Computed values

crystal & space group & case & functional & remark & result & observed \\
\hline
ecandrewsite (ZnTiO$_3$) & - & Se$_{Zn}$, on 1 of 8 sublattice sites & hybrid DFT (HSE06) & doubtful & theoretical widest gap near the Fermi level 2.518 eV & undoped ZnTiO3 (R-3): band gap 3.1 eV \\
Bi$_2$Pd & Fm$\bar{3}$m & Sb$_{Bi}$, on 1 of 16 sublattice sites & vdW-DF3-opt1 & - & density of states within about 0.4 eV of the Fermi level 0.394 states/eV per atom & - \\
IrCo$_2$Ga & F$\bar{4}$3m & - & HSE12s & - & magnetic moment 1.0 μB per atom & - \\
Mg6CoNiAu4 & I4/mmm & - & DFT (PBEsol) & doubtful: it relaxed to a cell whose proportions differ from the given one's by over 8% & magnetic moment 0.0 μB per atom & - \\
MoMnGaC(11$\bar{2}$0) & P$\bar{3}$m1 & thickness t = 5.9 Å & DFT (r2SCAN) & - & mean distance to the nearest neighbour 2.138 Å; distance between the film's outermost nuclei 4.865 Å; shortest distance between two atoms 1.940 Å & - \\
ordered MgS$_{0.25}$Te$_{0.75}$ & Pmn2$_1$ & Se$_{S}$, on 1 of 4 sublattice sites & r2SCAN+D4 & - & substitution energy 0.4 eV & - \\
Pd2AuCu2 & Cmcm & - & DFT (r2SCAN) & - & density of states within about 0.4 eV of the Fermi level 0.503 states/eV per atom; shear modulus (Hill average) 41.56 GPa; Young's modulus (Hill average) 115.2 GPa; Poisson's ratio (Hill average) 0.386; longitudinal speed of sound in a polycrystal 4.206 km/s; transverse speed of sound in a polycrystal 1.810 km/s & - \\
MgPd$_3$P & P$\bar{1}$ & Pd$_{P}$ (q = 0), relative to the pure elements, supercell of 30 atoms & r2SCAN+rVV10 & doubtful: it includes the strain energy of another functional's geometry & formation energy 1.9 eV & - \\
MgBeSn$_2$As$_4$(100) & I$\bar{4}$ & thickness t = 5.8 Å & DFT (r2SCAN) & - & electron affinity 4.2 eV & - \\
CdSb$_2$ & P$\bar{3}$m1 & Pb$_{Sb}$, on 1 of 18 sublattice sites & DFT (r2SCAN) & - & lattice constant a 4.218 Å; lattice constant c 5.522 Å; mean distance from the doped site to its 6 nearest neighbours 3.108 Å; change in volume per atom 0.445 % & - \\
RuIr$_3$(110) & P4/mmm & thickness t = 3.8 Å & HISS & - & work function 5.6 eV & - \\
gamma-Sr$_2$GeSe$_4$ & - & Cl$_{Se}$ (3-fold site), on 1 of 16 sublattice sites & DFT (r2SCAN) & - & substitution energy -0.3 eV & - \\
Nb$_2$CN(11$\bar{2}$0) & P6$_3$/mmc & thickness t = 6.2 Å & DFT (PBEsol) & - & work function 3.8 eV & - \\
NbAl$_2$W$_{12}$ & I4/m & - & PBEsol+DMFT & - & largest lasting moment of a d shell in the paramagnet 0.098 μB; largest instantaneous moment of a d shell 1.692 μB; mass enhancement of the quasiparticles 1.005 & - \\
Mg$_3$NbIr$_4$ & P4/mmm & Sn$_{Mg}$ (site 3 of 3), on 1 of 12 sublattice sites & DFT (r2SCAN) & - & substitution energy 0.1 eV & - \\
1T-PtS$_2$ & P$\bar{3}$m1 & - & DFT-LDA & doubtful: it relaxed to a cell whose proportions differ from the given one's by over 8% & elastic constant C44 67.61 GPa; Poisson's ratio (Hill average) 0.208 & - \\